Simulation summary

* YZr2Fe9 in R-3m: r²SCAN average volume per atom 14.7 Å³ per atom
* MnCo5Ge3 in P63/mcm: r²SCAN distance between the nearest cobalt and germanium atoms 2.32 angstrom, nearest-neighbour spacing d(Co–Co) 2.52 angstrom, nearest-neighbour spacing d(Mn–Mn) 2.52 angstrom
* Al<sub>3</sub>AsTe<sub>3</sub> in #8: r2SCAN+rVV10 electron m* at 2° relative to the c axis 0.20 m_e, electron effective mass along [010] 0.48 m_e, m<sub>e</sub>* (2° from a*) 0.66 m_e
* NiSiP<sub>2</sub> in #115: r²SCAN shear modulus μ 46.7 GPa, E 124 GPa, Poisson's ratio (μ) 0.32, volumetric mass density 3.70 g/cm³, inverse volume compressibility 116 GPa, elastic anisotropy index Aᵁ 0.47
* Ti<sub>2</sub>InC MAX phase: r²SCAN Ti 3d PDOS at E<sub>F</sub> (states/eV/Ti atom) 0.47, In 5s PDOS at E<sub>F</sub> (states/eV/In atom) 0.030, In 5p PDOS at E<sub>F</sub> (states/eV/In atom) 0.094, C 2p PDOS at E<sub>F</sub> (states/eV/C atom) 0.019
* Hf<sub>2</sub>CoP in #11: r²SCAN bulk resistivity times mean free path along the axis where the product is largest 23.7 ×10⁻¹⁶ Ω m²
* TlGeVI6 in P312: r2SCAN+U+rVV10 highest I NQR frequency 169 MHz
* V<sub>5</sub>Mo<sub>4</sub>Co in #123: r2SCAN+SOC spin-only saturation magnetization μ₀M_s 0.12 T